Simulation summary

crystal & space group & case & method & remark & result \\
\hline
Sc6RuTe2 & P31m & Y substituting for Sc (11-fold site), 1 in 18 & HSE06 & doubtful: the cells may differ in a second way, such as a distortion that only some of them made, so their differences needn't come from the stated change & energy of substitution -0.5 eV \\
tetragonal Zr$_4$Ag (110) surface & I4/m & 10.0 Å film & LDA & doubtful: it includes the strain energy of another functional's geometry & surface energy per unit area 2.5 J/m2 \\
monoclinic YGaSc$_4$Al$_4$N$_{10}$ & C2 & - & r2SCAN & - & conduction-band effective mass 0.47 m0 \\
tetragonal Hf$_3$TaRu$_2$ & P4/mmm & neutral hafnium monovacancy (8-fold site), 24-atom cell, from the pure elements & PET-OMat-S (machine-learned potential) & - & E$_f$ 4.1 eV \\
orthorhombic digallium pentatelluride (Ga$_2$Te$_5$) & Cmc2$_1$ & nanosheet, 1 layer & r2SCAN+D3(BJ) & - & E$_{vac}$ − E$_{CBM}$ 4.0 eV \\
ZrAuIn & - & (10-10) film, about 12 Å thick (on the ordered crystal's own axes), with Ag for the outermost Au & PBEsol & - & theoretical band gap E$_g$ 0.0 eV \\
Al2MoO6 & P42/mnm & (100) surface, 4.5 Å film & HSE12s & - & E$_{vac}$ − E$_{CBM}$ 5.5 eV \\
tetragonal W$_2$Ir$_3$Zn & P4/mmm & substitutional cadmium on the zinc site, 1 in 4 & rev-vdW-DF2 & - & DOS near E$_F$ (about ±0.4 eV) 0.501 states/eV per atom \\
tetragonal Fe$_3$Co & I4/mmm & neutral cobalt monovacancy, 32-atom cell, Fe-rich & SCAN+rVV10 & doubtful: it includes the strain energy of another functional's geometry & E$_f$ 2.4 eV \\
trigonal GdIrIn & P31m & - & PBEsol & - & DOS near E$_F$ (about ±0.4 eV) 0.698 states/eV per atom; spin polarisation of the electronic states near the Fermi level -3.71 %; maximum site-projected spin moment 6.988 μ_B \\
La2WO6 & Pmn21 & (100) surface, 11.0 Å film & HSE06 & - & theoretical band gap E$_g$ 4.3 eV \\
tetragonal Sr$_2$Pd (100) surface & I4/mcm & 11.1 Å film & r2SCAN+D3(BJ)-ATM & - & surface energy per unit area 0.4 J/m2 \\